At the r2SCAN+rVV10 level, monoclinic Na2S3 (sodium trisulfide) in C2/c, #15 (gap: HSE06, wavelength: 589, thickness: 500) shows a calculated Kane parameter E_p for the transition across the lowest direct bandgap of 0.00 eV.